Formula; Symmetry; Method; Result
MgAlAsTe; #156; r2SCAN+rVV10; "volumetric mass density 4.29 g/cm3; ΔE vs. competing phases 190 meV per atom; atomization energy per atom 3.41 eV atom⁻¹"
antiperovskite Sc₃AlN; -; r2SCAN, at 300 K with vibrations; r2SCAN volume at room temperature including vibrational effects 17.25 A^3/atom